{"compound": "TlAlF4", "space_group": "I4/mcm, no. 140", "method": "DFT-r2SCAN", "remark": "has imaginary modes", "most negative vibrational frequency of the lattice [cm^-1]": -55, "high-frequency edge of the phonon DOS [cm^-1]": 762, "highest LO phonon frequency at Γ [cm^-1]": 758}
{"compound": "BaMg2Ga2N4", "space_group": "Cm, no. 8", "method": "DFT-r2SCAN", "elastic stiffness C11 [GPa]": 214, "elastic stiffness C12 [GPa]": 79.7, "elastic stiffness C13 [GPa]": 80.0, "elastic stiffness C22 [GPa]": 256, "elastic stiffness C23 [GPa]": 81.2, "elastic stiffness C33 [GPa]": 213}